formula & symmetry & system & functional & remark & transition level above valence band (+3/+1) [eV] & transition level below conduction band (+3/+1) [eV] & transition level above valence band (+1/0) [eV] & transition level below conduction band (+1/0) [eV] & transition level above valence band (0/-1) [eV] & transition level below conduction band (0/-1) [eV] \\
\hline
MgNb2O6 & Pbcn & N on O's site, site 8d at 0.24 0.38 0.42 & HSE & further charges may be stable & 1.83 & 3.48 & 2.01 & 3.30 & 2.08 & 3.23 \\